When trigonal Mg₃ZnO₄ [#156] is calculated with PBEsol, the lowest zone-centre optic mode frequency (negative when imaginary) is 92.11 cm⁻¹, the Tr(κL)/3 at 300 K is 38.40 W m-1 K-1, the phonon thermal conductivity κph in the plane normal to c at 300 K is 47.56 W m-1 K-1, the c-axis lattice thermal conductivity at 300 K is 20.07 W m-1 K-1 and the average κL at 300 K (isotopically pure) is 41.66 W m-1 K-1.
We ran r²SCAN on cubic MnPd₂In [#225] and found that its lowest zone-centre optic mode frequency (negative when imaginary) is 112.7 cm⁻¹.